gas-phase dissociation Co(EtCp)(OH) → Co(EtCp) + OH by PBE0-D3(BJ)//ωB97X-D3(BJ) (remark: not checked against measurements) → bond dissociation energy D_0 4.20 eV
gas-phase dissociation W(CO)5(PMe3) → W(CO)4(PMe3) + CO by B2GP-PLYP-D3(BJ)//ωB97X-D3(BJ) (remark: not checked against measurements) → bond dissociation energy D_0 2.10 eV
gas-phase dissociation W(CO)4(py) → W(CO)3(py) + CO, py: pyridine by PBE0-D3(BJ)//ωB97X-D3(BJ) (remark: not checked against measurements) → bond dissociation energy D_0 1.95 eV
gas-phase dissociation AsMe2(OtBu) → AsMe2 + OtBu by CCSD(T)//ωB97X-D3(BJ) (remark: not checked against measurements) → bond dissociation energy D_0 3.24 eV
gas-phase dissociation Pd(OH)(hfac) → Pd(hfac) + OH, hfac: hexafluoroacetylacetonato by ωB97M-V//ωB97X-D3(BJ) (remark: not checked against measurements) → bond dissociation energy D_0 2.23 eV
GeCl₂(NSi₂H₆) + Cl channel of gas-phase GeCl₃(NSi₂H₆) dissociation by CCSD(T)//ωB97X-D3(BJ) (remark: not checked against measurements) → bond dissociation energy D_0 3.94 eV
the gas-phase dissociation CoCp(C2H4) → Co(C2H4) + Cp by CCSD(T)//ωB97X-D3(BJ) (remark: not checked against measurements; spin-contaminated; a ground state's spin is unsure) → bond dissociation energy D_0 4.31 eV
gas-phase dissociation BMe2(CH2SiMe3) → BMe2 + CH2SiMe3 by CCSD(T)//ωB97X-D3(BJ) (remark: not checked against measurements) → bond dissociation energy D_0 4.51 eV
Mg(NiPr₂) + Cl channel of gas-phase MgCl(NiPr₂) dissociation by B2GP-PLYP-D3(BJ)//ωB97X-D3(BJ) (remark: not checked against measurements) → bond dissociation energy D_0 4.90 eV
gas-phase dissociation SnCl2(SMe2) → SnCl(SMe2) + Cl by CCSD(T)//ωB97X-D3(BJ) (remark: not checked against measurements) → bond dissociation energy D_0 4.02 eV
the gas-phase dissociation YCl2(OSiMe3) → YCl(OSiMe3) + Cl by ωB97M-V//ωB97X-D3(BJ) (remark: not checked against measurements) → bond dissociation energy D_0 5.36 eV
gas-phase dissociation W(CO)4(PMe3) → W(CO)3(PMe3) + CO by B2GP-PLYP-D3(BJ)//ωB97X-D3(BJ) (remark: not checked against measurements) → bond dissociation energy D_0 2.07 eV
the gas-phase dissociation Cr(CO)4(PMe3) → Cr(CO)3(PMe3) + CO by PBE0-D3(BJ)//ωB97X-D3(BJ) (remark: not checked against measurements) → bond dissociation energy D_0 1.89 eV
the gas-phase dissociation Co(OAc)3 → Co(OAc)2 + OAc by B2GP-PLYP-D3(BJ)//ωB97X-D3(BJ) (remark: not checked against measurements) → bond dissociation energy D_0 1.84 eV
the gas-phase dissociation La(NCO)3 → La(NCO)2 + NCO by r2SCAN-D4//ωB97X-D3(BJ) (remark: not checked against measurements) → bond dissociation energy D_0 5.06 eV
the gas-phase dissociation MnCp(CO)2(NCMe) → MnCp(CO)2 + MeCN, NCMe: acetonitrile by PBE0-D3(BJ)//ωB97X-D3(BJ) (remark: not checked against measurements; the double hybrid and the other functionals disagree; a ground state's spin is unsure) → bond dissociation energy D_0 1.08 eV
gas-phase dissociation Ti(OMe)4(SMe2) → Ti(OMe)4 + Me2S by PBE0-D3(BJ)//ωB97X-D3(BJ) (remark: not checked against measurements) → bond dissociation energy D_0 0.31 eV
gas-phase dissociation CoCp(CO)(py) → Co(CO)(py) + Cp, py: pyridine by ωB97M-V//ωB97X-D3(BJ) (remark: not checked against measurements; a ground state's spin is unsure) → bond dissociation energy D_0 2.90 eV
cleavage of the LaCl₃–pyridine dative bond in gas-phase LaCl₃(py), giving LaCl₃ + pyridine, py: pyridine by B2GP-PLYP-D3(BJ)//ωB97X-D3(BJ) (remark: not checked against measurements) → bond dissociation energy D_0 1.52 eV
gas-phase dissociation GaMe3(py) → GaMe3 + pyridine, py: pyridine by ωB97M-V//ωB97X-D3(BJ) (remark: not checked against measurements) → bond dissociation energy D_0 0.76 eV
gas-phase dissociation RhCp(NH3) → Rh(NH3) + Cp by CCSD(T)//ωB97X-D3(BJ) (remark: not checked against measurements; spin-contaminated) → bond dissociation energy D_0 3.64 eV
gas-phase dissociation WCl5(NHtBu) → WCl5 + NHtBu by PBE0-D3(BJ)//ωB97X-D3(BJ) (remark: not checked against measurements) → bond dissociation energy D_0 2.16 eV
gas-phase dissociation Te(NH2)(NHtBu) → Te(NH2) + NHtBu by ωB97M-V//ωB97X-D3(BJ) (remark: not checked against measurements) → bond dissociation energy D_0 2.12 eV
gas-phase dissociation SeH(NEt2) → Se(NEt2) + H by B2GP-PLYP-D3(BJ)//ωB97X-D3(BJ) (remark: not checked against measurements) → bond dissociation energy D_0 2.58 eV
the gas-phase dissociation Mo(NtBu)Br → Mo(NtBu) + Br by CCSD(T)//ωB97X-D3(BJ) (remark: not checked against measurements; some of this molecule's thresholds have a large triples correction; a ground state's spin is unsure; spin-contaminated) → bond dissociation energy D_0 4.34 eV
the gas-phase dissociation MoCl4(thf)2 → MoCl3(thf)2 + Cl, thf: tetrahydrofuran by ωB97M-V//ωB97X-D3(BJ) (remark: not checked against measurements) → bond dissociation energy D_0 2.83 eV
gas-phase dissociation RhCp(PH3) → Rh(PH3) + Cp by CCSD(T)//ωB97X-D3(BJ) (remark: not checked against measurements; a ground state's spin is unsure) → bond dissociation energy D_0 3.11 eV
gas-phase dissociation Ru(MeCp)(NH2) → Ru(NH2) + MeCp by CCSD(T)//ωB97X-D3(BJ) (remark: not checked against measurements; some of this molecule's thresholds have a large triples correction) → bond dissociation energy D_0 4.92 eV
gas-phase dissociation Ir(iPr-amd)(C2H4) → Ir(iPr-amd) + C2H4, iPr-amd: N,N'-diisopropylacetamidinato by r2SCAN-D4//ωB97X-D3(BJ) (remark: not checked against measurements) → bond dissociation energy D_0 2.71 eV
gas-phase dissociation Sn(allyl)Cl3 → Sn(allyl)Cl2 + Cl by CCSD(T)//ωB97X-D3(BJ) (remark: not checked against measurements) → bond dissociation energy D_0 3.69 eV
gas-phase dissociation V(NtBu)Br3 → VBr3 + NtBu by ωB97M-V//ωB97X-D3(BJ) (remark: not checked against measurements; the double hybrid and the other functionals disagree) → bond dissociation energy D_0 3.51 eV
gas-phase dissociation Co(CO)2(NO)(thf) → Co(CO)(NO)(thf) + CO, thf: tetrahydrofuran by r2SCAN-D4//ωB97X-D3(BJ) (remark: not checked against measurements) → bond dissociation energy D_0 1.55 eV